1. SrB2Se4 (space group Cc, monoclinic): r2SCAN shifted to the HSE06 gap direct absorption onset at α = 1 μm⁻¹ 3.28 eV, calculated absorption edge offset above Eg 0.26 eV, direct absorption onset at α = 10 μm⁻¹ 3.69 eV, coefficient of direct absorption for 589 nm light 0.00 per μm, ideal solar cell efficiency η (thickness L = 0.5 μm, direct absorption) 2.2 %